Compound; Case; Functional; Remark; Result
Ag at an Ti site in a-TiN; arithmetic mean over sites; PBEsol on r2SCAN geometries; "not checked against measurements; a learned potential made the glass; only 1 site gave a value; sites were chosen for an easy hop of the host's atom"; "migration barrier into a neighboring Ti vacancy 0.57 eV; ΔQ relative to Ti self-diffusion (ΔEm − Eb, vacancy mechanism, Eb > 0 for attraction) -0.31 eV"
Ir at an Ti site in a-TiN; arithmetic mean over sites; PBEsol on r2SCAN geometries; "not checked against measurements; a learned potential made the glass; some hops don't start from their lowest state; sites were chosen for an easy hop of the host's atom"; migration barrier into a neighboring Ti vacancy 0.62 eV
Ge at an Ti site in a-Ti42C17N41; arithmetic mean over sites; RPBE on r2SCAN geometries; "not checked against measurements; a learned potential made the glass; some hops end in hardly any well; sites were chosen for an easy hop of the host's atom"; migration barrier into a neighboring Ti vacancy 0.93 eV
Al at an Ti site in a-TiN; arithmetic mean over sites; RPBE on r2SCAN geometries; "not checked against measurements; a learned potential made the glass; some hops don't start from their lowest state; sites were chosen for an easy hop of the host's atom"; migration barrier into a neighboring Ti vacancy 0.48 eV
Mo at an Ti site in a-Ti47N33O20; arithmetic mean over sites; DFT (r2SCAN); "not checked against measurements; a learned potential made the glass; the electronic state varies in some hops; sites were chosen for an easy hop of the host's atom"; "migration barrier into a neighboring Ti vacancy 1.50 eV; ΔQ relative to Ti self-diffusion (ΔEm − Eb, vacancy mechanism, Eb > 0 for attraction) 0.75 eV"
W on Ti's site in amorphous Ti47N33O20; mean over sites; RPBE on r2SCAN geometries; "not checked against measurements; a learned potential made the glass; the electronic state varies in some hops; sites were chosen for an easy hop of the host's atom"; "migration barrier into a neighboring Ti vacancy 1.57 eV; ΔQ relative to Ti self-diffusion (ΔEm − Eb, vacancy mechanism, Eb > 0 for attraction) 0.90 eV"
Ag at an Ti site in a-Ti42C17N41; arithmetic mean over sites; DFT (r2SCAN); "not checked against measurements; a learned potential made the glass; only 1 site gave a value; sites were chosen for an easy hop of the host's atom"; migration barrier into a neighboring Ti vacancy 0.45 eV
W at an Ti site in a-Ti38B25N37; arithmetic mean over sites; DFT (r2SCAN); "not checked against measurements; a learned potential made the glass; the electronic state varies in some hops; sites were chosen for an easy hop of the host's atom"; "migration barrier into a neighboring Ti vacancy 1.98 eV; ΔQ relative to Ti self-diffusion (ΔEm − Eb, vacancy mechanism, Eb > 0 for attraction) 0.92 eV"
K at an Ti site in a-Ti42C17N41; arithmetic mean over sites; RPBE on r2SCAN geometries; "not checked against measurements; a learned potential made the glass; only 1 site gave a value; sites were chosen for an easy hop of the host's atom"; migration barrier into a neighboring Ti vacancy 1.60 eV